Simulation summary

compound	space group	system	theory	remark	result
LaAlO3 in the amorphous state	-	one Ne atom, at one cell's lowest site, centred 2.4 Å from the nearest atom of the undisturbed glass, closest contact Ne to O 2.60 Å, at rest	r2SCAN+rVV10	a learned potential made the glass	guest harm. vib. freq. (highest, glass fixed) 190 cm^-1; rigid-host harmonic frequency ω of guest mode 2 (in descending order of frequency) 160 cm^-1; guest harm. vib. freq. (3rd highest, glass fixed) 50 cm^-1
transition state of the gas-phase protolysis Ru(CH3)Cp(CO)2 + CH3OH → Ru(CH3O)Cp(CO)2 + CH4	-	singlet path, step 2 of 2	ωB97X-D3(BJ)	-	H-C bond distance (bond that forms during the reaction) 1.10 angstrom; Mayer bond order (MBO) of the H–C bond created during the reaction 0.99
magnesium oxide	-	palladium atom occupying a magnesium lattice site, charge +1, spin 1/2, about D4h symmetry, nucleus: Mg with 6 O at 2.05 to 2.11 Å, 4.26 Å from the atom with the most spin, mean of 2 alike	DD-PBE0 on HSE06 geometries	-	²⁵Mg quadrupolar coupling constant CQ -2.47 MHz; Voronoi spin population of the atom 0.008 electrons
reaction MoCp(CO)2(NO)* → Mo(CO)2(NO)* + (Cp)* on Mo(321) precovered with 10.8 H per nm²	-	1.67 nm² cell	harmonic transition-state theory on optB88-vdW//rev-vdW-DF2	the same calculation in rev-vdW-DF2 missed its lab check on clean surfaces' barriers; the barrier may be far too high, as the path may not begin at the reactant's lowest pose; only an estimate, as no saddle converged; may be too fast, as any rise to the separated fragments isn't counted	base-10 logarithm of the reaction probability per incident gas molecule at 300 °C, if not blocked by the layer 0.0
cleavage of HI* to H* + I* on Ru(0001) with a preadsorbed F adlayer of areal density 11.8 nm⁻²	-	1.02 nm² cell	optB88-vdW//rev-vdW-DF2	the same calculation in rev-vdW-DF2 missed its lab check on clean surfaces' barriers; any barrier to entering the layer is left out	transition-state energy referenced to the vapour-phase reactant 0.04 eV
GaAlAs2 (P-4m2) with Si on 6.25% of the Ga sites (6.8×10²⁰ cm⁻³)	-	ordered alloy, periodic array of neutral dopants, at the undoped r2SCAN lattice, no spin-orbit coupling	HSE06 on r2SCAN geometries	this method missed its lab check	optical effective mass along the c axis (undoped host, rigid bands, same electron concentration) 0.368 m0; m*_opt ⊥ c (undoped host, rigid bands, same n) 0.307 m0
a-GaZnO (Ga:Zn = 2:1)	-	O atom (bonded to 2 Ga and 2 Zn; 3.96 Å from the defect) at interstitial H (charge -1; as a hydroxyl; nearest metals Ga at 2.4 Å, Ga at 2.4 Å, Ga at 2.6 Å, Ga at 2.9 Å and Ga at 3.0 Å)	r2SCAN meta-GGA	not checked against measurements; a learned potential made the glass; metals trap two of the electrons; includes a lasting rearrangement of the glass; without the cell's charged background, about 0.2 eV higher per unit of positive charge; with the core hole its sign may differ	ΔEB(O 1s, initial state) with respect to the pristine-film O average 0.73 eV; O 1s binding energy shift in the initial-state approximation, relative to the same atom without the defect -0.23 eV
baddeleyite (zirconia)	-	platinum atom occupying a zirconium lattice site, charge +2, spin 1, about C1 symmetry, nucleus: O with 1 Pt at 1.93 Å and 2 Zr at 2.12 to 2.20 Å, 2.66 Å from the atom with the most spin	r2SCAN on HSE06 geometries	a lower, rearranged state exists	¹⁷O quadrupole coupling constant -7.37 MHz; Voronoi spin population of the atom 0.127 electrons
In on Al's site near the interface of amorphous Al2O3 on amorphous InGaZnO4	-	0.4 Å into the amorphous Al2O3 from interface 2, at a site bonded to 4 O	TASK	one site in one model; shallow levels aren't counted	equilibrium charge state over the entire bandgap of amorphous InGaZnO4 0.00 e
chlorinated monoclinic HfO2(-111) surface at a Cl coverage of 9.2 nm⁻²	-	reaction Hf* + Cl* + CF3COOH(g) → Hf(CF3COO)* + HCl(g) at a top Hf atom (originally bonded to 4 O and 3 Cl), 1.31 nm² cell	HSE06-D3(BJ)//r2SCAN+rVV10	not checked against measurements; includes the strain of a crowded layer; may include a rearrangement of the surface	reaction energy of ligand uptake -0.50 eV
amorphous GaF3	-	ligand transfer F* + Hacac → acac* + HF, which hands acac to a top Ga atom (originally bonded to 5 F), 1.39 nm² cell	transition-state theory on RPBE//r2SCAN+rVV10	r2SCAN+rVV10 missed its lab check on barriers; a lower path may exist; one site of one small amorphous model; the products lie above the transition state	log10(k/s⁻¹) from the adsorbed state at 150 °C 4.9; log10(k/s⁻¹) from the adsorbed state at 250 °C 6.5; log10(k/s⁻¹) from the adsorbed state at 350 °C 7.5
aqueous conversion of [Ga(C7H4O3)(H2O)4]⁺ (octahedral, singlet, ligand bound by 1 carboxyl O and 1 phenolic O) to [Ga(C7H5O3)(OH)(H2O)2]⁺ (trigonal bipyramidal, singlet, ligand bound by 1 carboxyl O and 1 phenolic O, protonated at carboxyl O)	-	balanced by liquid water; ligand, in any protonation state: salicylate	r2SCAN-D4/SMD//B3LYP-D4 with no outer waters	not checked against measurements	standard Gibbs free energy change at 25 °C 16.1 kJ mol⁻¹
low quartz (silica)	-	fluorine atom occupying an oxygen lattice site complexed with a carbon atom occupying an oxygen lattice site, net spin 1 μB at charge +2 and 0 μB at charge +1, in a metastable form at charge +1	DD-r2SCAN	one charge is never the lowest (negative U); a lower electronic state was found; the pair isn't bound at some charges; such values missed their lab check	ΔE_rel at q = +2, initial geometry q = +1 2.31 eV; ΔE_rel at q = +1, initial geometry q = +2 2.58 eV
alpha-tin monoxide	-	hydrogen interstitial defect complexed with a hydrogen interstitial defect, charge 0, C4v symmetry, local vibrational mode: the highest of 3, mainly a stretch of H-H	r2SCAN meta-GGA	the neighbours' giving way would lower it by roughly 1%	anharmonic fundamental frequency in the independent-mode approximation 3773 cm^-1; anharmonic first-overtone frequency 7244 cm^-1; anharmonic fundamental frequency with both H atoms replaced by D 2731 cm^-1; hydrogen-to-deuterium ratio of anharmonic vibrational wavenumbers 1.381; relative anharmonic shift from the harmonic wavenumber -7.2 %
H-decorated V_N near the interface between SiO2 and GaN(1-100)	-	0.5 Å into the GaN from interface 1	r2SCAN meta-GGA	one site in one model; the passivant doesn't stay bonded at the defect; includes a wider rearrangement of the stack; its depth differs with its charge; the same calculation in HSE06 missed its lab check	(+4/+2) charge transition level above the VBM of GaN 0.33 eV
V_O + N near the interface of a-Al2O3 on a-InGa3Zn2O8	-	1.2 Å into the amorphous Al2O3 from interface 1	TASK	one site in one model; shallow levels aren't counted; the passivant doesn't stay bonded at the defect; includes a wider rearrangement of the stack; a charge that is stable in HSE06 wasn't tried in r2SCAN	thermodynamically stable charge state with EF at the valence band maximum of amorphous InGa3Zn2O8 4 e
cubic Ru1 Ti1	Pm-3m	manganese diffusion by exchange with a vacancy, on Ru's site, paired with a vacancy of Ru	r2SCAN meta-GGA	-	manganese Bader net charge in the minimum-energy state -0.77 e; μ(Mn) in the lowest-energy state 0 μ_B; ΔV_rel (ground state) -6.2 Å³; shortest Mn-Ti distance in the lowest-energy state 2.61 angstrom; shortest Mn-Ru distance in the lowest-energy state 3.06 angstrom
InP(110) at zero adsorbate coverage	-	etch step *InBr + Br2(g) → *InBr-Br + Br (on 1 P), where Br is shared with In (Br2 splitting its Br-Br bond; once the site has reacted with 1 Br2), 1.47 nm² cell	r2SCAN+rVV10	-	new In–Br bond length in the product 2.68 angstrom
a 2-atom Zn cluster on Si(111), with one CH3 on each top Si atom	-	unreacted with the surface	r2SCAN+rVV10	this method missed its lab check	energy of the non-flat (heaped or upright) geometry referenced to the flat-lying geometry 0.11 eV
α-quartz germanium dioxide	-	yttrium atom occupying a germanium lattice site, charge 0, spin 1/2, about C1 symmetry, nucleus: O with 1 Ge at 1.81 Å and 1 Y at 2.48 Å, with the most spin	HSE06 hybrid DFT	a lower, rearranged state exists	¹⁷O hyperfine coupling (Axx + Ayy + Azz)/3 -45.0 MHz; ¹⁷O dipolar hyperfine coupling T (A∥ = a_iso + 2T) -135 MHz; ¹⁷O quadrupole coupling constant -14.2 MHz; electric field gradient asymmetry parameter 0.81; Voronoi spin population of the atom 0.925 electrons; s-projected spin magnetization within the atom's PAW sphere 0.012 electrons
amorphous In-Ga-Zn oxide (In:Ga:Zn = 1:4:1)	-	Ga atom (bonded to 4 O; 2.89 Å from the defect) at an O vacancy holding one H (charge +1; as H on metal; the missing O was bonded to 2 Ga and 1 Zn; nearest metals Ga at 1.7 Å, Ga at 2.2 Å, Zn at 2.7 Å, Ga at 2.9 Å and Ga at 3.5 Å)	HSE06 on r2SCAN geometries	such values missed their lab check; a learned potential made the glass	nuclear quadrupole coupling constant C_Q of ⁷¹Ga -18.2 MHz
electrode reaction [MoO3Cl2(H2O)]²⁻ + H⁺ + e⁻ = [MoOCl2(OH)3]²⁻ (aq)	-	-	LC-ωPBE-D3(BJ)/SMD//B3LYP-D4 with no outer waters	the same calculation in ωB97M-V/SMD missed its lab check; the method's mean absolute error on like measurements is 0.44 V	E⁰ vs. standard hydrogen electrode 0.26 V
β-Si3N4(0001) surface with 6.0 NH2 groups and 6.0 NH groups per nm²	-	etch step (*N)2(*NH)Ti(NH2) + HF(g) + H2O(g) → (*N)2(*NH)TiF + H2O(g) + NH3(g) (HF replacing NH2, with H2O as the proton's relay; Ti in place of the reacting Si atom), 1.50 nm² cell	rev-vdW-DF2//r2SCAN+rVV10	r2SCAN+rVV10 missed its lab check on barriers; a higher saddle may lie on the way; a proton is already shared or passed in the adsorbed state	activation barrier relative to the adsorbed reactants 0.48 eV
O-site vacancy near the SiO2 (nitrided)/SiC (4H, polar faces) interface	-	2.3 Å into the amorphous SiO2 from interface 1, the Si face, (0001), of 4H-SiC against nitrided SiO2, total charge +1, reaction: Si-H-Si → Si-Si + H on a nearby anion	HISS	one path at one site in one model; a higher saddle may be missing; not checked against measurements	forward activation energy 3.06 eV